Calculated properties

1. Mg$_{2}$Zn$_{3}$CdSe$_{4}$Te$_{2}$ in Cm: r²SCAN theoretical band gap 1.05 eV
2. La3ZnIn2 in P4/mmm, +2.25% biaxial strain in the (001) plane, other dimensions held: HSE06 theoretical band gap 0.00 eV
3. Hf$_{3}$S$_{2}$SeTe$_{3}$ in R3: mBEEF (remark: doubtful: so small a gap may close between the k-points) theoretical band gap 0.09 eV
4. BeNa$_{2}$SiSe$_{4}$ in I-4: LDA theoretical band gap 2.55 eV
5. BaAsBS$_{4}$ in C2/m: HSE06 theoretical band gap 3.18 eV
6. calcite CaCO$_{3}$: MN12-SX theoretical band gap 7.12 eV
7. LaRhAu2 in I4/mmm: mBEEF theoretical band gap 0.00 eV
8. BaMg2As2O8 in R-3, at 4.5 GPa: HSE06 theoretical band gap 5.75 eV
9. FePtSi$_{2}$ in P4/mmm: HSE06 theoretical band gap 0.00 eV
10. BeMgSi$_{2}$As$_{4}$ in I-42m: HSE06 theoretical band gap 1.10 eV
11. LuScGe2O7 in C2, on the lattice of LaScGe2O7: r²SCAN theoretical band gap 4.30 eV
12. YAlAs$_{2}$ in P3m1: r²SCAN theoretical band gap 1.31 eV
13. ZrAu$_{4}$Zn$_{3}$ in P4/mmm: AM05 theoretical band gap 0.00 eV
14. Y2AuGe in Amm2: r2SCAN-L theoretical band gap 0.00 eV
15. MgGa2GeN4 in I-42m: TM theoretical band gap 2.15 eV
16. In6As2PSb3 in C2/m: HISS theoretical band gap 0.00 eV
17. InB$_{5}$P$_{6}$ in R3: revM11 theoretical band gap 5.95 eV
18. TiNb$_{3}$B$_{4}$ in Cm: HISS theoretical band gap 0.00 eV
19. TaNb3Se2 in P4mm, +3% biaxial strain in the (001) plane: HSE12s+SOC theoretical band gap 0.00 eV
20. Ga$_{2}$S$_{2}$Se in Cc, biaxial ε$_{∥}$ = -2%, (001) plane: rSCAN theoretical band gap 2.13 eV
21. MgLi$_{2}$TiSe$_{4}$ in I-4: GW (G0W0 from r2SCAN) theoretical band gap 3.66 eV
22. CaMnBr6 in C2: HSE06 theoretical band gap 1.01 eV
23. Cu3AsTe4 in I-42m: HSE06 theoretical band gap 0.00 eV
24. Pd$_{5}$SiP in P4/mmm, at the lattice parameters of Ni$_{5}$SiP: HSE06 theoretical band gap 0.00 eV